Simulation summary

## diamond cubic Si (space group Fd-3m), B on Si's site next to a vacancy of Si, charge 0, spin 1/2, about Cs symmetry, nucleus: Si with 4 Si at 2.36 Å, 5.89 Å from the atom with the most spin
DD-PBE0 on HSE06 geometries results
N↑ − N↓ in the atom's Voronoi cell: 0.013 electrons